Calculated properties

DFT-LDA predicts that SnZrBa₂O₆ in P4/mmm has a frequency of the lowest Γ-point optical mode (negative values denote imaginary frequencies) of 89.35 cm⁻¹.
r2SCAN meta-GGA gives fluorite magnesium fluoride a frequency of the lowest Γ-point optical mode (negative values denote imaginary frequencies) of 270.6 cm⁻¹.